DFT (r2SCAN) predicts that Ge on Si's site next to interstitial H in α-quartz SiO2 (P3221) (charge -1) has a Bader charge of one O atom 1.3 Å from the defect center of -1.51 e, a Bader charge of one O atom 1.7 Å from the defect center of -1.49 e, a Bader charge of one O atom 1.8 Å from the defect center of -1.48 e, a Bader charge of one O atom 2.1 Å from the defect center of -1.51 e, a Bader charge of one Si atom 2.9 Å from the defect center of 3.25 e and a ⟨q_Bader⟩ over 2 Si atoms at 3.2 Å from the defect centre of 3.24 e.